Simulation summary

Formula & System & Theory & Remark & Electron affinity [eV] \\
\hline
ZrW$_{2}$O$_{8}$ & arsenic dopant on an oxygen site (As$_{O}$) (1-fold site) in a sheet, 1/24 substitution & GGA-PBEsol & doubtful & 6.3 \\